Q: What does DFT-r2SCAN give for a Ga atom (bonded to 4 O; 3.81 Å from the defect) at an O vacancy (charge 0; the missing O was bonded to 1 In and 1 Ga; nearest metals In at 1.6 Å, Ga at 1.6 Å, In at 3.2 Å, Zn at 3.6 Å and Ga at 3.8 Å) in low-density amorphous structure of InGaZnO4 at 4.75 grams per cubic centimetre (remark: such values missed their lab check; a learned potential made the glass)?
A: The ⁷¹Ga quadrupole coupling C_Q (eQV_zz/h) is 19.9 MHz and the ηQ is 0.82.